DFT results

rhombohedral AgVI3 [R-3, rhombohedral]
functional: r2SCAN+rVV10
calculated band-gap energy: 2.00 eV

trigonal Cu2MgS2 [P-3m1, trigonal]
functional: HSE
calculated smallest direct gap: 2.31 eV

orthorhombic Co2FeSb3O12 [P21212, orthorhombic]
functional: r2SCAN+U
calculated band-gap energy: 1.64 eV

tetragonal Sr2CoO2Br2 [I4/mmm, tetragonal]
functional: r2SCAN+rVV10
enthalpy of formation: -2.30 eV atom⁻¹

C2N2Se [Cmcm]
functional: r2SCAN+D4
density: 2.15 g/cm^3
energy relative to the most stable decomposition products: 722 meV atom⁻¹

orthorhombic Sr2Mn2O5 [Pbam, orthorhombic]
functional: PBEsol+DMFT at 600 K
spectral weight on magnetic ions normalised to the total at the poorer edge of the DMFT energy gap, assigned 0 if there is no gap or a broad band sets it: 63 %

hexagonal LuPt2B [P6222, hexagonal]
functional: GGA-PBEsol
enthalpy of formation: -0.99 eV atom⁻¹

orthorhombic BaSr2F6 [Immm, orthorhombic]
functional: PBE0
total magnetic moment per atom: 0.00 μ_B/atom